When Li4SnSiS6 [P1] (+4.5% uniaxial strain along [100], other dimensions held) is calculated with PBEsol, the median optical transition energy is 6.108 eV, the strain energy is 7.577 meV atom⁻¹ and the axial stress under uniaxial loading (tensile positive) is 2.730 GPa.